First-principles data

Within HSE06 ΔSCF on r²SCAN+rVV10 geometries, a surface O atom (bonded to Si, and to B of the adsorbate; 0.3 Å below the adsorbate-free surface's top heavy atom) beside the adsorbed product of the step B-O-H* + HfCl4 → B-O-HfCl3* + HCl (earlier: BCl3 binds at O-H and loses Cl as HCl, then H2O replaces the grafted group's Cl with OH, releasing HCl (twice)) on hydroxylated α-cristobalite SiO2(101) (single silanols, 4.9 OH/nm²) (areal coverage of 0.61 per square nanometer) (remark: its lab check passed, but had no case like this; the product may have lower forms) is found to have an O 1s binding energy (referenced to the vacuum level of the adsorbate-free surface, calibrated to one measured line) of 538.42 eV and a XPS chemical shift of O 1s from the substrate component of 0.47 eV.